Formula, Case, Method, Density of states within about 0.2 eV of the Fermi energy [states/eV per atom], Near-EF spin polarization [%], Maximum local spin moment [μB]
HfVS4, "two-dimensional (2D) nanosheet, biaxially strained in plane by +1%", MS2, 0.243, 88.11, 1.103